Formula; Case; Method; Remark; Result
O vacancy occupied by two H atoms in amorphous InGaZnO4 with a cooling rate of 3 K ps⁻¹; averaged across sites; r²SCAN; "a learned potential made the glass; not checked against measurements"; "energy of reaction per H for incorporation of H from H2 gas into the vacancy, q = 0 before and 0 after filling, EF at CBM (negative = exothermic) 0.20 eV; energy of reaction per H for incorporation of H from H2 gas into the vacancy, q = +2 before and 0 after filling, EF at CBM (negative = exothermic) 0.37 eV"
two H at a single O vacancy site in amorphous In Zn oxide with In and Zn in the atomic ratio 1:3; averaged across sites; HSE06 (relaxed in HSE06); "a learned potential made the glass; not checked against measurements"; "energy of reaction per H for incorporation of H from H2 gas into the vacancy, q = 0 before and 0 after filling, EF at CBM (negative = exothermic) 0.20 eV; energy of reaction per H for incorporation of H from H2 gas into the vacancy, q = +2 before and 0 after filling, EF at CBM (negative = exothermic) 0.48 eV"
O vacancy capturing one H in amorphous In-Ga-O (In:Ga = 1:2); averaged across sites; HSE06 (relaxed in HSE06); "a learned potential made the glass; not checked against measurements"; "energy of reaction per H for incorporation of H from H2 gas into the vacancy, q = 0 before and +1 after filling, EF at CBM (negative = exothermic) -0.14 eV; energy of reaction per H for incorporation of H from H2 gas into the vacancy, q = +2 before and +1 after filling, EF at CBM (negative = exothermic) -0.66 eV"
V_O containing one H in amorphous In_5Ga_1Zn_3O_x; averaged across sites; HISS; "a learned potential made the glass; not checked against measurements"; "energy of reaction per H for incorporation of H from H2 gas into the vacancy, q = 0 before and +1 after filling, EF at CBM (negative = exothermic) -0.45 eV; energy of reaction per H for incorporation of H from H2 gas into the vacancy, q = +2 before and +1 after filling, EF at CBM (negative = exothermic) -0.59 eV"
an O vacancy holding one H in amorphous In-Zn oxide (In:Zn = 5:1); mean over 3 sites with 3 In around the site; HSE; "a learned potential made the glass; not checked against measurements"; energy of reaction per H for incorporation of H from H2 gas into the vacancy, q = +2 before and +1 after filling, EF at CBM (negative = exothermic) -0.20 eV
V_O containing one H in amorphous In_1Ga_1Zn_4O_x; averaged across sites; HSE; "a learned potential made the glass; not checked against measurements"; "energy of reaction per H for incorporation of H from H2 gas into the vacancy, q = 0 before and +1 after filling, EF at CBM (negative = exothermic) -0.29 eV; energy of reaction per H for incorporation of H from H2 gas into the vacancy, q = +2 before and +1 after filling, EF at CBM (negative = exothermic) -0.76 eV"